Computed values

Calculations on a C atom (bonded to 3 H and C) of intact adsorbed SiMe3(OEt) on amorphous Al$_2$O$_3$ with 7.2 OH groups/nm² (surface concentration Γ = 0.90 nm⁻²) with HSE06 ΔSCF on r2SCAN+rVV10 geometries (remark: not checked against measurements; one small patch, and a learned potential made the glass; the surface is metastable, as it has a lower form) yield a core-level C 1s binding-energy shift (relative to C bonded to 3 H and C in gaseous SiMe3(OEt)) of 0.02 eV.
With HSE06 ΔSCF on r2SCAN+rVV10 geometries, we obtain for a C atom (bonded to 3 H and Al; one of 2 alike) of intact adsorbed AlMe2(OiPr) on hydroxylated α-cristobalite SiO$_2$(101) (single silanols, 4.9 OH/nm²) (surface concentration Γ = 0.61 nm⁻²) (remark: not checked against measurements) a core-level C 1s binding-energy shift (relative to C bonded to 3 H and Al in gaseous AlMe2(OiPr)) of -0.97 eV.
Calculations on a C atom (in C2H4O2; bonded to 2 O and C, and to Si of the surface) of reacted acetic acid (inserted into a surface Si-Si bond) on Si(100)-(2×1) slab with one OH at the same end of every dimer in a row and one H at the opposite end (surface concentration Γ = 0.85 nm⁻²) with HSE06 ΔSCF on r2SCAN+rVV10 geometries (remark: not checked against measurements; other products may be lower) yield a core-level C 1s binding-energy shift (relative to C bonded to 2 O and C in gaseous AcOH) of -3.64 eV.
Calculations on a C atom (bonded to 3 H and Si; one of 3 alike) of intact adsorbed SiMe3(NEt2) on uncovered (110) face of molybdenum (surface concentration Γ = 0.89 nm⁻²) with PBEsol ΔSCF on r2SCAN+rVV10 geometries (remark: not checked against measurements) yield a core-level C 1s binding-energy shift (relative to C bonded to 3 H and Si in gaseous SiMe3(NEt2), after adding the adsorbate-free surface's work function) of -0.66 eV.
Calculations on a C atom (bonded to 2 H, C and Ru) of intact adsorbed RuCpEt(CO)2 on O(2×2)/Ru(0001) surface with hcp-site O at 1/4 ML coverage (surface concentration Γ = 0.99 nm⁻²) with r2SCAN ΔSCF on r2SCAN+rVV10 geometries (remark: not checked against measurements; at best metastable, as a reacted form is lower) yield a core-level C 1s binding-energy shift (relative to C bonded to 2 H, C and Ru in gaseous RuCpEt(CO)2, after adding the adsorbate-free surface's work function) of -0.80 eV, an initial-state part of the C 1s shift (relative to C bonded to 2 H, C and Ru in gaseous RuCpEt(CO)2, after adding the adsorbate-free surface's work function) of 1.24 eV and a final-state (screening) part of the C 1s shift (relative to C bonded to 2 H, C and Ru in gaseous RuCpEt(CO)2, after adding the adsorbate-free surface's work function) of -2.04 eV.
With r2SCAN ΔSCF on r2SCAN+rVV10 geometries, we obtain for a C atom (bonded to 3 H and C; one of 3 alike) of intact adsorbed AlEt3 on clean RuAl(110) (surface concentration Γ = 1.00 nm⁻²) (remark: not checked against measurements) a core-level C 1s binding-energy shift (relative to C bonded to 3 H and C in gaseous AlEt3, after adding the adsorbate-free surface's work function) of -1.49 eV, an initial-state part of the C 1s shift (relative to C bonded to 3 H and C in gaseous AlEt3, after adding the adsorbate-free surface's work function) of 1.19 eV and a final-state (screening) part of the C 1s shift (relative to C bonded to 3 H and C in gaseous AlEt3, after adding the adsorbate-free surface's work function) of -2.68 eV.
Calculations on a C atom (bonded to 3 H and Si, and to Ti of the surface; one of 2 alike) of intact adsorbed SiMe3(NHSiMe3) on bare (001) surface of C54-TiSi$_2$ (surface concentration Γ = 0.64 nm⁻²) with r2SCAN ΔSCF on r2SCAN+rVV10 geometries (remark: not checked against measurements; the thin slab distorts; the surface is metastable, as it has a lower form; a bond of the surface opens) yield a core-level C 1s binding-energy shift (relative to C bonded to 3 H and Si in gaseous SiMe3(NHSiMe3), after adding the adsorbate-free surface's work function) of -1.22 eV, an initial-state part of the C 1s shift (relative to C bonded to 3 H and Si in gaseous SiMe3(NHSiMe3), after adding the adsorbate-free surface's work function) of 1.08 eV and a final-state (screening) part of the C 1s shift (relative to C bonded to 3 H and Si in gaseous SiMe3(NHSiMe3), after adding the adsorbate-free surface's work function) of -2.30 eV.
Calculations on a C atom (in C6H17HfN2; bonded to 2 H, N and C; one of 2 alike) of the adsorbed product of the step O-Hf(NEtMe)3* → O-HfH(NEtMe)2* + MeN=CHMe (earlier: Hf(NEtMe)4 binds at O-H and loses NEtMe as HNEtMe) on hydroxylated monoclinic HfO$_2$($\bar{1}$11) surface (2.3 terminal OH/nm², 2.3 bridging OH/nm²) (surface concentration Γ = 0.76 nm⁻²) with PBEsol ΔSCF on r2SCAN+rVV10 geometries (remark: not checked against measurements; the product may have lower forms) yield a core-level C 1s binding-energy shift (relative to C bonded to 2 H, N and C in gaseous Hf(NEtMe)4) of -0.18 eV.
With PBEsol ΔSCF on r2SCAN+rVV10 geometries, we obtain for a C atom (in C4H9S; bonded to 2 H and 2 C; one of 2 alike) of reacted BuSH (split into C4H9S (on W) and H (on W)) on uncovered (110) face of tungsten (surface concentration Γ = 0.88 nm⁻²) (remark: not checked against measurements; other products may be lower) a core-level C 1s binding-energy shift (relative to C bonded to 2 H and 2 C in gaseous BuSH, 1.52 and 1.53 Å from its heavy neighbours, after adding the adsorbate-free surface's work function) of -1.07 eV.
Calculations on a C atom (in C4H10AlO; bonded to 3 H and C; C-C 1.51 Å) of reacted AlMe2(OiPr) (split into C4H10AlO (on Ir and O) and CH3 (on O)) on Ir(111), with a quarter layer of O in fcc hollows (2×2) (coverage 0.98 per nm²) with r2SCAN ΔSCF on r2SCAN+rVV10 geometries (remark: not checked against measurements; other products may be lower) yield a core-level C 1s binding-energy shift (relative to C bonded to 3 H and C in gaseous AlMe2(OiPr), after adding the adsorbate-free surface's work function) of -0.66 eV, an initial-state part of the C 1s shift (relative to C bonded to 3 H and C in gaseous AlMe2(OiPr), after adding the adsorbate-free surface's work function) of 1.71 eV and a final-state (screening) part of the C 1s shift (relative to C bonded to 3 H and C in gaseous AlMe2(OiPr), after adding the adsorbate-free surface's work function) of -2.37 eV.
With PBEsol ΔSCF on r2SCAN+rVV10 geometries, we obtain for a C atom (in C4H10Al; bonded to 2 H, C and Al; C-C 1.54 Å, C-Al 1.99 Å) of reacted AlEt3 (split into C4H10Al (on O) and C2H5 (on Ga)) on bare amorphous InGaZnO4 (coverage 0.86 per nm²) (remark: not checked against measurements; one small patch, and a learned potential made the glass; other products may be lower) a core-level C 1s binding-energy shift (relative to C bonded to 2 H, C and Al in gaseous AlEt3) of -0.52 eV.
Calculations on a C atom (in CH3; bonded to 3 H, and to 3 Rh of the surface) of reacted AlMe2(OiPr) (split into C4H10AlO (on Rh) and CH3 (on Rh)) on uncovered (111) face of rhodium (surface concentration Γ = 1.01 nm⁻²) with PBEsol ΔSCF on r2SCAN+rVV10 geometries (remark: not checked against measurements; other products may be lower) yield a core-level C 1s binding-energy shift (relative to C bonded to 3 H and Al in gaseous AlMe2(OiPr), after adding the adsorbate-free surface's work function) of -0.22 eV.
With r2SCAN ΔSCF on HSE06 geometries, we obtain for an added C atom (bonded to 1 C at 1.47 Å and 3 Si at 1.70 to 2.06 Å; 6.5 Å into the 4H-SiC from the interface) at interstitial C (charge -2; 6.5 Å into the 4H-SiC from the interface) in a stack of SiO$_2$/4H-SiC(11$\bar{2}$0) (remark: atoms' shifts narrowly missed their lab check; one small model of the interface) a core-level C 1s binding-energy shift (relative to the mean line inside the 4H-SiC without the defect) of -2.65 eV.
With r2SCAN ΔSCF on r2SCAN+rVV10 geometries, we obtain for a C atom (in C2H5; bonded to 2 H and C, and to 3 Co of the surface) of reacted GaEt3 (split into C4H10Ga (on Co) and C2H5 (on Co)) on uncovered (0001) face of cobalt (surface concentration Γ = 1.19 nm⁻²) (remark: not checked against measurements; other products may be lower) a core-level C 1s binding-energy shift (relative to C bonded to 2 H, C and Ga in gaseous GaEt3, after adding the adsorbate-free surface's work function) of -0.57 eV, an initial-state part of the C 1s shift (relative to C bonded to 2 H, C and Ga in gaseous GaEt3, after adding the adsorbate-free surface's work function) of 2.39 eV and a final-state (screening) part of the C 1s shift (relative to C bonded to 2 H, C and Ga in gaseous GaEt3, after adding the adsorbate-free surface's work function) of -2.96 eV.
Calculations on a C atom (in CO; bonded to O, and to Ni of the surface) of reacted COS (split into CO (on Ni) and S (on Al and Ni)) on bare NiAl(110) (coverage 1.08 per nm²) with PBEsol ΔSCF on r2SCAN+rVV10 geometries (remark: not checked against measurements; other products may be lower) yield a core-level C 1s binding-energy shift (relative to C bonded to O and S in gaseous COS, after adding the adsorbate-free surface's work function) of -4.20 eV.
Calculations on a C atom (in C3H7Cl2Si; bonded to 2 H and 2 C) of reacted Si(nPr)Cl3 (split into C3H7Cl2Si (on O and Zr) and Cl (on Zr)) on OH-terminated m-ZrO$_2$($\bar{1}$11) (4.5 bridging OH nm⁻²) (surface concentration Γ = 0.75 nm⁻²) with r2SCAN ΔSCF on r2SCAN+rVV10 geometries (remark: not checked against measurements; other products may be lower) yield a core-level C 1s binding-energy shift (relative to C bonded to 2 H and 2 C in gaseous Si(nPr)Cl3) of -1.87 eV, an initial-state part of the C 1s shift (relative to C bonded to 2 H and 2 C in gaseous Si(nPr)Cl3) of -0.83 eV and a final-state (screening) part of the C 1s shift (relative to C bonded to 2 H and 2 C in gaseous Si(nPr)Cl3) of -1.04 eV.